Calculated properties

- triclinic Bi$_2$MnTiO$_6$ [#1]: r2SCAN+U bulk modulus K 65 GPa
- cubic Zr$_3$Nb$_3$C [#227]: r²SCAN rigidity modulus 38 GPa, tensile modulus 104 GPa
- monoclinic LiCu$_4$B$_{10}$C$_{10}$N$_{10}$I$_5$ [#6]: r2SCAN+rVV10 mean atomic volume 15 A^3/atom
- cubic Sc$_4$C$_3$ [#220]: GW (G0W0 from r2SCAN) calculated E$_{gap}$ 1.0 eV